DFT results

[optB88-vdW//rev-vdW-DF2] reaction MoCp(CO)2(NO)(g) + 4/3 O3(g) → Mo(s) + 7 CO(g) + 5/2 H2(g) + 1/2 N2(g) (remark: this method missed its lab check, putting depositions too far uphill): electronic reaction energy = -3.58 eV, reaction free energy with each gas at 1 bar (200 °C) = -9.74 eV, reaction free energy with each gas at 1 bar (300 °C) = -10.85 eV, reaction free energy with each gas at 1 bar (400 °C) = -11.96 eV
[RPBE//rev-vdW-DF2] reaction Rh(C2H4)2Cp(g) + 15/2 HCHO(g) → Rh(s) + 2 C2H4(g) + 15/2 CO(g) + 5 CH4(g) (remark: this method missed its lab check, putting depositions too far uphill): electronic reaction energy = -3.88 eV, reaction free energy with each gas at 1 bar (200 °C) = -8.21 eV, reaction free energy with each gas at 1 bar (300 °C) = -9.06 eV, reaction free energy with each gas at 1 bar (400 °C) = -9.90 eV
[optB88-vdW//rev-vdW-DF2] reaction Ru(C6H6)(chd)(g) + 5 CH3CH(CH3)OH(g) → Ru(s) + 5 CH3C(CH3)O(g) + 6 C2H4(g), chd: 1,3-cyclohexadiene (remark: this method missed its lab check, putting depositions too far uphill): electronic reaction energy = 3.62 eV, reaction free energy with each gas at 1 bar (200 °C) = -1.58 eV, reaction free energy with each gas at 1 bar (300 °C) = -2.53 eV, reaction free energy with each gas at 1 bar (400 °C) = -3.47 eV